DFT results

formula  space group  case  theory  remark  result
MoSi2  I4/mmm  free-standing 0.68 nm thick (110) film, 3 atomic layers, 300 K, current along [1-10]  PBEsol on rescaled r2SCAN geometries  not checked against measurements  ballistic conductance per width (Fermi level shifted by -0.2 eV) 6.37 G₀/nm; ballistic conductance per width (Fermi level shifted by -0.1 eV) 5.36 G₀/nm; ballistic conductance per width (Fermi level shifted by +0.1 eV) 5.44 G₀/nm; ballistic conductance per width (Fermi level shifted by +0.2 eV) 4.76 G₀/nm
TiSi  Pnma, No. 62  freestanding 0.75 nm (001) film, 12 atomic layers thick, each surface Si/Ti-terminated and cut 1.13 Å above the underlying Si/Ti layer, T = 300 K, current in the [010] direction  r2SCAN meta-GGA  not checked against measurements; very sensitive to the Fermi level  ballistic conductance per width (Fermi level shifted by -0.2 eV) 5.46 G₀/nm; ballistic conductance per width (Fermi level shifted by -0.1 eV) 4.49 G₀/nm; ballistic conductance per width (Fermi level shifted by +0.1 eV) 2.50 G₀/nm; ballistic conductance per width (Fermi level shifted by +0.2 eV) 3.51 G₀/nm
W  Im-3m  free-standing 0.67 nm thick (110) film, 3 atomic layers, with 7 H atoms/nm² adsorbed in an ordered layer on the top face, 300 K, current along [001]  RPBE on rescaled r2SCAN geometries  not checked against measurements  ballistic conductance per width 9.26 G₀/nm; ballistic conductance per cross-sectional area 1.06 ×10¹⁵ S/m²; ratio to the bulk's ballistic conductance per area 1.17; ratio to the bulk's conductivity (at the same constant relaxation time) 0.810; ratio to the clean film's ballistic conductance (along the same crystal direction) 0.809
Al3Sc  Pm-3m  free-standing 0.61 nm thick (100) film, 3 atomic layers, both faces Al-terminated, 300 K, current along [010]  RPBE on rescaled r2SCAN geometries  not checked against measurements  ballistic conductance per width (Fermi level shifted by -0.2 eV) 8.21 G₀/nm; ballistic conductance per width (Fermi level shifted by -0.1 eV) 7.34 G₀/nm; ballistic conductance per width (Fermi level shifted by +0.1 eV) 4.45 G₀/nm; ballistic conductance per width (Fermi level shifted by +0.2 eV) 4.05 G₀/nm